Computed values

crystal	symmetry	system	theory	remark	theoretical band gap [eV]
Ge3Si5	Amm2, No. 38	ε_biax = -2% in the (100) plane	HSE06@PBE	doubtful: the step to a band edge, which was taken from another method's bands, may not hold here	0.58
antifluorite K2ReBr6	Fm-3m	-	PBEsol	not the ground state	0.73
WGa3In3O12	R3, No. 146	ε_biax = +1% in the (0001) plane	PBE	-	1.88
ReMoS3Se	P3m1, No. 156	ε_biax = +1.2% in the (0001) plane	PBE+D3(BJ)	-	0.00